Calculated properties

Q: What does PBE0-D3(BJ) give for gaseous Ir(hfac)(cod) (cod: 1,5-cyclooctadiene, hfac: hexafluoroacetylacetonato)?
A: The Ir-O bond length (central atom to ligand) is 2.050 Å, the r_min(Ir–C), centre to ligand is 2.086 Å, the upper end of the range of central Ir to ligand C distances is 2.098 Å, the q(Ir) of the central atom, IAO is 0.71 e and the net Bader charge on the Ir center is 0.75 e.

Task: estimate the ωB97X-D3(BJ) result for gaseous Ir(OH) (name: hydroxoiridium).
Answer: Ir–O distance 1.865 Å

Task: estimate the ωB97X-D3(BJ) result for the product complex of the gas-phase protolysis Ir(acac)(cod) + CH3OH → Ir(CH3O)(cod) + Hacac (singlet; Hacac: acetylacetone (enol), acac: acetylacetonate, cod: 1,5-cyclooctadiene).
Answer: length of the Ir–O bond that is cleaved in the reaction 2.14 Å, Mayer bond order of the Ir–O bond broken in the reaction 0.24, length of the H–O bond that is cleaved in the reaction 4.12 Å, Mayer bond order of the H–O bond broken in the reaction 0.00, Ir–O distance (bond formed in the reaction) 2.00 Å and Ir-O Mayer bond order (bond formed by the reaction) 0.66

Task: estimate the ωB97X-D3(BJ) result for the product complex of the gas-phase protolysis Ir(acac)(cod) + HCl → Ir(cod)Cl + Hacac (singlet; Hacac: acetylacetone (enol), acac: acetylacetonate, cod: 1,5-cyclooctadiene).
Answer: length of the Ir–O bond that is cleaved in the reaction 2.14 Å, Mayer bond order of the Ir–O bond broken in the reaction 0.25, length of the H–Cl bond that is cleaved in the reaction 4.16 Å, Mayer bond order of the H–Cl bond broken in the reaction 0.00, Ir–Cl distance (bond formed in the reaction) 2.34 Å and Ir-Cl Mayer bond order (bond formed by the reaction) 0.74

Q: What does ωB97X-D3(BJ) give for the gas-phase oxygen transfer Ir(MeCp) + N2O → IrO(MeCp) + N2?
A: The length of the newly formed Ir–O bond in the first product is 1.71 Å, the Mayer bond order (MBO) of the newly formed Ir–O bond in the first product is 2.09 and the Ir Hirshfeld charge (first product) is 0.15 e.

Task: estimate the ωB97X-D3(BJ) result for gaseous Ir(hfac)(CO)2⁻ (doublet, anion of: dicarbonyl(hexafluoroacetylacetonato)iridium).
Answer: center–ligand internuclear distance R(Ir–O) 2.029 Å, center–ligand internuclear distance R(Ir–C) 1.837 Å, carbon–iridium–carbon angle 91 degrees, smallest carbon–iridium–oxygen angle 89 degrees, largest C–Ir–O bond angle 180 degrees and oxygen–iridium–oxygen angle 90 degrees

Q: What does ωB97X-D3(BJ) give for the gas-phase ligand exchange Ir(acac)(CO)2 + AlH3 → IrH(CO)2 + AlH2(acac) (acac: acetylacetonate)?
A: The distance between the Ir and O atoms of the reacting bond in the first reactant is 2.04 Å, the Mayer bond index for the Ir-O bond that reacts in the first reactant is 0.94, the net charge on the Ir atom in reactant 1 by Hirshfeld partitioning is 0.09 e, the Al–H bond length (reacting bond, second reactant) is 1.59 Å, the Mayer bond order (MBO) of the reactive Al–H bond in the second reactant is 0.95 and the q_Hirshfeld(Al) in reactant 2 is 0.49 e.

Task: estimate the ωB97X-D3(BJ) result for gaseous Ir(hfac)⁺ (doublet, cation of: (hexafluoroacetylacetonato)iridium).
Answer: center–ligand internuclear distance R(Ir–O) 1.920 Å and oxygen–iridium–oxygen angle 99 degrees